DFT results

formula	space group	functional	remark	result	experiment
Li2TiOS2	P21/c	DFT-r2SCAN	-	electron effective mass mn* (density of states) 4.6 m_0; NC (300 K) 2.4e+20 cm⁻³; energy separation between the two lowest conduction bands 0.00 eV; mh* 2.2 m_0; DOS effective mass m*_DOS (holes) 3.2 m_0; effective density of states in the valence band at 300 K 1.4e+20 cm⁻³	-
PbSe	Cmcm	DFT-HSE06	-	theoretical Eg (direct) 1.33 eV; theoretical Eg^SOC 0.88 eV; theoretical minimum direct band gap with spin-orbit coupling 0.89 eV	PbSe (phase not stated): band gap 0.26 eV (direct, at L point); PbSe (rocksalt, Fm-3m): smallest direct gap 0.29 eV (300 K)
KCoAu3(CN)6	P312, #149	DFT-r2SCAN	-	elastic tensor component C11 33.4 GPa; elastic tensor component C12 19.8 GPa; elastic tensor component C13 51.5 GPa; elastic tensor component C33 148 GPa; elastic tensor component C44 24.9 GPa; elastic tensor component C15 -9.3 GPa	-
La2GeSi3	Fmmm, #69	DFT-r2SCAN	-	principal EFG component Vzz at the Ge site -10.6 ×10²¹ V/m²; asymmetry parameter of the electric field gradient at Ge 0.16; abs(CQ) for Ge 50.1 MHz; highest zero-field quadrupole resonance frequency of the Ge nuclei 8.33 MHz	-
TiNb6Mn2	C2/m, #12	DFT-r2SCAN	-	elastic tensor component C11 189 GPa; elastic tensor component C12 88.2 GPa; elastic tensor component C13 106 GPa; elastic tensor component C22 178 GPa; elastic tensor component C23 93.5 GPa; elastic tensor component C33 211 GPa	-
Zr4RhAl	I422, #97	DFT-r2SCAN	-	bare intraband plasma frequency ħω_p 2.90 eV; minimum Drude plasma frequency over polarization directions 2.12 eV; lowest plasmon excitation energy 16.82 eV; −Re(ε)/Im(ε) at a wavelength of 633 nm 0.35; fraction of incident sunlight absorbed by an opaque specimen 36 %; visible transmittance T_vis at a film thickness of 10 nm 25 %	-
CsLi2TlBr6	P1, #1	r2SCAN + SOC	-	energy separation of the spin-split valence bands 6 meV; valence-band spin-splitting constant 0.17 eV Å; conduction-electron spin splitting 0.00 meV; spin-splitting parameter α of the conduction band 0.06 eV Å	-
Nb12PtIn3	Pmmm, #47	DFT-r2SCAN	-	atomic volume 18.3 Å³ per atom	-
elpasolite cesium sodium lanthanum bromide	Fm-3m, #225	r2SCAN+rVV10	-	number of 5p electrons per cesium atom in filled states 6.0; Cs 5p-band center vs. VBM (occupied states) -6.65 eV; number of 5d electrons per lanthanum atom in filled states 1.7; number of 4f electrons per lanthanum atom in filled states 0.2; La 4f-band center vs. VBM (occupied states) -0.60 eV; number of 4p electrons per bromine atom in filled states 5.6	-
Ag2UW2O10	Pnma, #62	r2SCAN shifted to the HSE06 gap	-	refractive index at 589 nm for light polarized along a 2.37; refractive index nb at 589 nm 2.35; real part of the refractive index for E ∥ c at 589 nm 2.34	-
Zn2Mn3O8	C2/m, #12	r2SCAN+U	-	effective density of states in the valence band at 300 K 1.4e+20 cm⁻³; VB1–VB2 splitting in the spin channel of the VBM 0.17 eV; absolute VBM↑–VBM↓ separation 0.27 eV	-
LaRhCuGe2	I-4m2, #119	DFT-r2SCAN	metallic, and in good metals electrons carry most of the heat	bulk-to-shear modulus ratio 2.71; longitudinal sound velocity vL 4.56 km/s; speed of sound (transverse waves) 2.27 km/s; mean sound velocity vm 2.55 km/s; Debye characteristic temperature 286 K; minimal lattice thermal conductivity (k_min) 0.72 W/mK	-